DFT results

| Crystal | Symmetry | measured | Method | Mean hole mass [mₑ] | Density-of-states mass of the electrons [mₑ] | Electron mass in the lightest direction [mₑ] | Electron mass in the heaviest direction [mₑ] | Electrons' distance to the next band at their edge [eV] | Density-of-states mass of the holes [mₑ] |
|---|---|---|---|---|---|---|---|---|---|
| In2O3 | P-3m1 | In2O3 (Ia-3): electron mass = 0.3 m_e (density-of-states) | a calculation of effective masses (r²SCAN on HSE06's structure, without spin-orbit coupling) | 1.39 | 0.18 | 0.16 | 0.19 | 4.25 | 7.51 |